We ran DFT-r2SCAN on Cu substituting for Au in hcp Au [P63/mmc] (1 in 36) (remark: doubtful) and found that its substitution energy is -0.02 eV. When Na_Bi in Bi2Si3O9 [P63/m, #176] (on 1 of 4 sublattice sites) is calculated with DFT-r2SCAN, the substitution energy is 2.50 eV.